First-principles data

DFT (r2SCAN) predicts that Cd5ZnS3Se3 (P3m1) (-0.5% biaxial strain in the (0001) plane) has a length of lattice vector a of 4.163 angstrom, a lattice parameter c of 20.77 angstrom, a density of 5.116 g/cm^3, an average nearest-neighbor distance ⟨dNN⟩ of 2.527 angstrom, a shortest Cd–X distance (X in the first shell) of 2.535 angstrom and a distance from Cd to its farthest first-shell neighbor of 2.650 angstrom.

DFT-PBE predicts that an isolated sheet of Nb1 S5 Se1 W2 (uniaxial strain of +3% parallel to the shortest primitive vector) has a length of lattice vector a of 3.371 angstrom, a b of 16.88 angstrom, an average nearest-neighbor distance ⟨dNN⟩ of 2.435 angstrom, a thickness d from the bottommost to the topmost atom of 3.270 angstrom, a shortest S–X distance (X in the first shell) of 2.401 angstrom and a distance from S to its farthest first-shell neighbor of 2.475 angstrom.